We ran DFT (r2SCAN) on Tl4MnIn3S8 (R-3m) and found that its net magnetic moment μ is 0.3 μB per atom.
When GdAl (Pbcm) is calculated with DFT (r2SCAN), the net magnetic moment μ is 3.8 μB per atom.
We ran r2SCAN+U on KSrUCl6 (P-31c) and found that its net magnetic moment μ is 0.3 μB per atom.
When GdCr2Al20 (Fd-3m) is calculated with DFT (r2SCAN), the net magnetic moment μ is 0.4 μB per atom.